Simulation summary

r²SCAN+U gives Cu2Ni3O2(TeO3)2 [R-3m] a maximum local magnetic moment of 1.68 μB, a spontaneous magnetization of 0.00 T and an energy change from FM to the most stable non-FM ordering of -5 meV per magnetic atom.
r²SCAN predicts that the (101̄1) ZnZr₄N₃ surface [P6₃/mmc] has a surface energy per unit area of 1.89 J m⁻².
r²SCAN predicts that PdHf₈Ge₄Te₈ [P3m1] has a volume of 26.2 Å³ per atom.
r²SCAN+rVV10 predicts that InAlN₂ [Cm] has a magnetization M of 0.00 μ_B/atom.
r²SCAN+U predicts that LiNbO3-type nickel titanate has a bulk modulus K of 198 GPa.
r²SCAN gives Ba₂Hf₂Si₃O₁₂ [P2₁3] a magnetization M of 0.00 μ_B/atom.
r²SCAN predicts that LuAl₃C₃ [R3m] has a modulus of elasticity in shear of 144 GPa and an elastic modulus (E) of 337 GPa.
r²SCAN+rVV10 gives the (012) facet of molybdomenite (lead selenite) a surface energy per unit area of 0.40 J m⁻².
r²SCAN predicts that TaMo₅HTe₈ [P3₁] has a modulus of elasticity in shear of 18 GPa and an elastic modulus (E) of 46 GPa.
r²SCAN+rVV10 predicts that NaCa₂ScSb₂N₆ [C2/m] has a bulk modulus K of 150 GPa.
r²SCAN gives LiBaSr₂CuSc₂O₅Te₂ [I4̄m2] an enthalpy of formation of -2.69 eV/atom.
GGA-PBEsol gives Ti3Ni2Si [Fd-3m] a mass density of 5.95 g/cc, a decomposition energy ΔEd (compound minus competing phases) of 9 meV/atom and a total density of states (TDOS) at EF of 1.36 per eV per atom.
r²SCAN+rVV10 predicts that In₁₇N₁₂ [R3m] has a magnetization M of 0.00 μ_B/atom.
HSE gives magnesium hexafluorostannate [R3̄] a calculated energy gap of 7.82 eV.
r²SCAN predicts that the (145̄0) Lu₆MgPt₇ surface [R3̄] has a surface energy per unit area of 1.23 J m⁻².
r²SCAN predicts that NiSn3 [Cmce] has an enthalpy of formation of -0.02 eV/atom.